Calculated properties

commensurately grown Si$_{0.5}$Ge$_{0.5}$ on the (001) surface of silicon, Ge atom (bonded to 1 Si at 2.42 Å and 2 Ge at 2.48 to 2.53 Å; 2.0 Å from the defect's centre; 1.8 Å into the Si0.5Ge0.5 from the interface) at a Si vacancy (charge -2; 0.7 Å into the Si0.5Ge0.5 from the interface) in a stack by HSE06 (remark: one small model of the interface) -> intrinsic-atomic-orbital (IAO) charge of Ge (ground state) -0.16 e